With rev-vdW-DF2, we obtain for one Ti adatom on Si(111):H (one H on each surface Si) (surface reactions not excluded) (remark: the same calculation in r2SCAN+rVV10 missed its lab check; it reacts with the surface, and a lower structure may well be missing) a binding energy against the free atom (positive if bound) of 3.37 eV.

Calculations on an isolated Mn adatom on Rh(111) (unreacted with the surface) with r2SCAN+rVV10 (remark: this method missed its lab check; the slab's magnetism may be an artefact) yield a binding energy against the free atom (positive if bound) of 3.72 eV.

Calculations on a single Ta adatom on bare rutile TiO2(110) (unreacted with the surface) with r2SCAN+rVV10 (remark: this method missed its lab check; rests on an intact structure that is metastable against reacting with the surface; depends on the slab's thickness) yield a binding energy against the free atom (positive if bound) of 5.50 eV.

With r2SCAN+rVV10, we obtain for a single Re atom adsorbed on clean GaAs(110) (unreacted with the surface) (remark: this method missed its lab check) a binding energy against the free atom (positive if bound) of 3.83 eV.

Calculations on a single Nb adatom on bare AlN(10-10) (unreacted with the surface) with rev-vdW-DF2 (remark: the same calculation in r2SCAN+rVV10 missed its lab check; the program warned about an electronic state) yield a binding energy against the free atom (positive if bound) of 4.18 eV.

With rev-vdW-DF2, we obtain for a lone iridium adatom on the bare (001) facet of monoclinic-phase WO3 (unreacted with the surface) (remark: the same calculation in r2SCAN+rVV10 missed its lab check; an atom lies within the surface) a binding energy against the free atom (positive if bound) of 4.04 eV.

Calculations on a single Pd adatom on monolayer 1T-HfS2 (unreacted with the surface) with r2SCAN+rVV10 (remark: this method missed its lab check) yield a binding energy against the free atom (positive if bound) of 3.67 eV.

Calculations on a single Co adatom on α-cristobalite SiO2(101) with 4.9 NH2 per nm² (unreacted with the surface) with HSE06+D3(BJ)//r2SCAN+rVV10 (remark: the same calculation in r2SCAN+rVV10 missed its lab check; the surface is metastable, as it has a lower form) yield a binding energy against the free atom (positive if bound) of 0.91 eV.